tantalum carbide (Ta2C) in P-3m1, gallium on the tantalum site (Ga_Ta), rich limits set by the pure elements or spontaneous vacancies, ignoring other compounds by RPBE on r2SCAN geometries (remark: not checked against measurements) => solution energy (Ta-rich, Ga from bulk Ga) 2.69 eV, solution energy (C-rich, Ga from bulk Ga) 1.70 eV
trigonal LiNbO3, manganese on the lithium site (Mn_Li) by r2SCAN with HSE06 band edges (remark: such peaks were too low in GaN; this method missed its lab check on levels) => emission peak if radiative (hole capture at charge +2) 1.47 eV
amorphous Ga-Zn mixed oxide with a molar Ga-to-Zn ratio of 1:1, Ga atom (bonded to 4 O; 3.15 Å from the defect) at an O vacancy (charge +2; the missing O was bonded to 1 Ga and 2 Zn; nearest metals Ga at 2.3 Å, Zn at 2.4 Å, Zn at 2.9 Å, Ga at 2.9 Å and Ga at 3.1 Å) by HSE06 on r2SCAN geometries (remark: such values missed their lab check; a learned potential made the glass) => quadrupole coupling C_Q of ⁷¹Ga 8.0 MHz
a free-standing (001) film of 6 cation layers cut from polar orthorhombic (Pca21) ZrO2, polar axis c, 1×2 cell, with 2 × (OH⁻ added on the positive face and H⁺ added on the negative face), doped with 1 Ce for Zr per 53 Å² cell, dopants in the outermost cation layer at the polarization's positive face by r2SCAN+rVV10 (remark: not checked against measurements; sensitive to the arrangement of H; the k-mesh can miss a band edge) => ionisation energy (polarization's positive face) 6.77 eV, ionisation energy (polarization's negative face) 5.85 eV, electron affinity (polarization's positive face) 4.83 eV, electron affinity (polarization's negative face) 3.91 eV, computed band gap (counting any surface states) 1.94 eV
amorphous multicomponent oxide with In, Ga and Zn cations in a mole ratio of 3:2:1, O atom (bonded to 1 In, 1 Ga and 1 Zn; to 1 In, 1 Ga and 2 Zn without the defect; 3.68 Å from the defect) at interstitial H (charge +1; as a hydroxyl; nearest metals Ga at 2.5 Å, In at 2.6 Å, Ga at 2.6 Å, In at 2.7 Å and In at 2.8 Å) by r²SCAN (remark: not checked against measurements; a learned potential made the glass; without the cell's charged background, about 0.2 eV higher per unit of positive charge; with the core hole its sign may differ) => initial-state O 1s binding-energy shift (relative to its element's mean in the defect-free film) -0.18 eV, initial-state O 1s binding-energy shift (relative to the same atom without the defect) -0.04 eV
Hf0.75Zr0.25O2:Ge (Pca2₁, Ge on 3.12% of cation sites), stress-free, one quasi-random Hf23Zr8GeO64 cell by r2SCAN+rVV10 => density 9.253 g/cm³, effective polar phonon frequency 307 cm-1
compacted amorphous SiO2, reaction Si-O + H2 → Si-H + H-O of one molecule with one Si-O bond, at one 1.63 Å bond picked as typical, with the attacked Si bonded to 4 O, and the leaving O to 2 Si at an angle of 131° to the bond by r2SCAN+rVV10 (remark: this method missed its lab check on reaction energies; the glass is a bond-switching model) => reaction energy (from the free gas and the empty glass, negative if favourable) 1.77 eV
gas-phase dissociation BH(tBu)2⁻ → B(tBu)2⁻ + H by ωB97M-V//ωB97X-D3(BJ) (remark: not checked against measurements; a ground state's spin is unsure; more diffuse functions might bind the anion more; the ion is at best metastable) => dissociation energy at 0 K 3.99 eV
vitreous GeSe, one Ar atom, at one cell's lowest site, centred 2.75 Å from the nearest atom of the undisturbed glass, closest contact Ar to Ge 3.24 Å by PBE0-D3(BJ) on r2SCAN+rVV10 geometries (remark: not checked against measurements; a learned potential made the glass) => solution energy (from the free gas, negative if bound) 0.35 eV
Br-covered InP(110) at a coverage of 8.2 Br atoms/nm², starting from the clean surface, 1.47 nm² cell by RPBE//r2SCAN+rVV10 (remark: a rebuilt layer, which a real surface needn't reach; r2SCAN+rVV10 missed its lab check on level shifts) => shift of the vacuum level from the unmodified surface (against the potential deep in the slab) 1.58 eV
amorphous multicomponent oxide with In, Ga and Zn cations in a mole ratio of 1:3:6, O atom (bonded to 1 Ga and 3 Zn; 3.17 Å from the defect) at an O vacancy holding two H (charge +2; as one H on metal and a hydroxyl; the missing O was bonded to 4 Zn; nearest metals Zn at 1.8 Å, Zn at 2.1 Å, Zn at 2.7 Å, Zn at 2.9 Å and Ga at 3.5 Å) by r²SCAN (remark: not checked against measurements; a learned potential made the glass; without the cell's charged background, about 0.2 eV higher per unit of positive charge; with the core hole its sign may differ) => initial-state O 1s binding-energy shift (relative to its element's mean in the defect-free film) 0.45 eV, initial-state O 1s binding-energy shift (relative to the same atom without the defect) 0.07 eV
cobalt silicide (CoSi) in P213, randomly placed interstitial O atoms, 3.1 per 100 lattice sites, begun with parallel moments by GGA-PBEsol => typical distance from O to the nearest O 4.13 Å, typical distance from O to the nearest Co 1.85 Å, typical distance from O to the nearest Si 1.72 Å, typical distance from Co to the nearest Co 2.66 Å, typical distance from Co to the nearest Si 2.28 Å, typical distance from Si to the nearest Si 2.68 Å
Sn-doped GaSb (F-43m, 5.5×10²⁰ cm⁻³, 3.12% of Sb sites substituted), periodic array of neutral dopants, at the undoped r2SCAN+rVV10 lattice, no spin-orbit coupling by LAK on r2SCAN geometries (remark: the same calculation in HSE06 missed its lab check) => rise of the absorption edge 0.430 eV, optical effective mass of the holes 0.323 m_e, unscreened plasma energy 1.53 eV
t-Hf0.5Zr0.5O2 (001) slab in vacuum (P42/nmc, 6 cation layers), indexed on a 3.6 × 3.6 × 5.2 Å cell, Hf and Zr in alternate planes, with 1 × (O replaced by 2 Cl) on each face per 26 Å² cell by r2SCAN on r2SCAN+rVV10 geometries (remark: not checked against measurements; it may have no barrier to the lower form; only metastable) => surface energy (mean of both faces, relative to the crystal and free HCl and H2O at 0 K) 1.32 J/m², energy relative to the bulk monoclinic (P21/c) phase and free HCl and H2O at 0 K 464.9 meV per cation
an O vacancy with added F near the interface of SiO2 on Si(001) (model 3), 5.6 Å into the amorphous SiO2 from interface 1 by HISS (remark: one site in one model; one charge is only metastable; the same calculation in HSE06 missed its lab check) => transition level above valence band of Si (0/-1) 2.12 eV
BN in F-43m, C on B's site, net spin 1 μB at charge 0 and 0 μB at charge -1 by HISS (remark: one charge is never the lowest (negative U); this method missed its lab check) => transition level above valence band (0/-1) 5.51 eV, transition level below conduction band (0/-1) 1.14 eV